First-principles data

[HSE06 on r²SCAN geometries] low-density non-crystalline InGaZnO4 (mass density 5.53 g/cm³), H atom (neighbours Ga at 1.60 Å (which has 3 O), Zn at 1.87 Å (4 O), In at 2.44 Å (4 O); nearest O at 2.63 and 2.65 Å) at an O vacancy holding one H (charge 0; as H on metal; the missing O was bonded to 1 In, 1 Ga and 1 Zn; nearest metals Ga at 1.7 Å, Zn at 2.2 Å, In at 2.3 Å, Ga at 2.8 Å and Ga at 3.3 Å) (remark: a learned potential made the glass; it may ionize in a larger cell; this form is never the stable one in HSE06): s-orbital spin population in the atom's PAW sphere = 0.005 electrons